1. copper(II) selenide [P-6m2], (11-20) surface: DFT (r2SCAN) work function 5.34 eV
2. Ni2ZrSn [Fm-3m], (111) surface, no spin: DFT-PBE work function 4.56 eV
3. nickel antimony sulfide [P213], (100) surface, non-spin-polarized: r2SCAN+rVV10 work function 4.81 eV
4. Bi1 Cs2 Hg4 Pd3 [R-3m], (0001) surface: DFT (r2SCAN) work function 1.16 eV
5. Li2BaGe [Pmmn], (010) surface: DFT-PBE work function 2.53 eV
6. Cu3Au-type TiIr3, (111) surface: DFT-PBE work function 4.99 eV
7. Cs1 Pt1 Sb1 [P63/mmc], (11-20) surface: DFT-PBE work function 2.67 eV
8. Ba3 Bi1 O1 [Pm-3m], (211) surface: r2SCAN+rVV10 work function 2.40 eV